| crystal | case | functional | Bader charge of reacting H (TS) [e] | Bader charge of reacting Cu (TS) [e] |
|---|---|---|---|---|
| β-Si$_3$N$_4$(0001) with 6.0 surface NH$_2$ and 6.0 surface NH species per square nanometre | reaction N-H* + Cu(hfac)2 → N-Cu(hfac)* + Hhfac (first ligand exchange), in-plane supercell area 1.50 nm² | r²SCAN+rVV10 | 0.63 | 1.11 |